Simulation summary

* amorphous HfO2 (6.7 OH/nm²) after the reaction O-H* + Ru(PhEt)(Et-chd) → O-Ru(PhEt)(Et-chd·H)*, reaction Ru(PhEt)(Et-chd·H)* + H2 → RuH(PhEt)(Et-chd·H)* + H* (with that H on an atom that held the fragment), in-plane cell area 1.19 nm²: optB88-vdW//r²SCAN+rVV10 (remark: not checked against measurements; one patch of a glass that a learned potential made; the precursor's own reaction is doubtful) energy change of reaction from isolated reactants to adsorbed products 1.05 eV
* clean (100) surface of TiN, reaction [C3H5O]* + Ru(tmm)(CO)3 → [C3H5O]Ru(tmm)(CO)2* + CO (Ru(tmm)(CO)3 = tricarbonyl(trimethylenemethane)ruthenium) at a full inhibitor layer of acetone (bound by acetone → C3H5O* + ½ H2; 3.4 per nm²), less one molecule per cell,, in-plane cell area 1.78 nm²: optB88-vdW//r²SCAN+rVV10 (remark: not checked against measurements) apparent activation energy relative to the separated reactants 0.40 eV, activation energy from the adsorbed state 1.35 eV, energy change of reaction from isolated reactants to adsorbed products 0.01 eV, reaction energy from the separated reactants to the separated products 0.33 eV
* SiOCH, modeled as methylated amorphous SiO2 with 2.8 Si-CH3 and 1.4 OH per nm², tricarbonyl(trimethylenemethane)ruthenium adsorbed on a full inhibitor layer of (3-aminopropyl)triethoxysilane (bound by APTES + H* → SiC7H18NO2* + C2H6O; 0.7 per nm²), in-plane cell area 1.45 nm²: r²SCAN+rVV10 (remark: not checked against measurements; one patch of a glass that a learned potential made; the slab may have a lower form) energy of molecular adsorption, with negative values meaning bound -0.66 eV
* bare (110) face of tungsten, reaction Hf(NMe2)4 → C8H23HfN4* + H* (by C-H scission; Hf(NMe2)4 = tetrakis(dimethylamido)hafnium) at a full inhibitor layer of imidazole (bound by imidazole → C3H3N2* + ½ H2; 6.1 per nm²), in-plane cell area 1.48 nm²: optB88-vdW//r²SCAN+rVV10 (remark: not checked against measurements; from a constrained structure, not a true saddle; the inhibitors move aside, over an unknown barrier) apparent activation energy relative to the separated reactants 2.39 eV, activation energy from the adsorbed state 3.25 eV, ΔE_TS, inhibited minus uninhibited surface, each at its best site 5.31 eV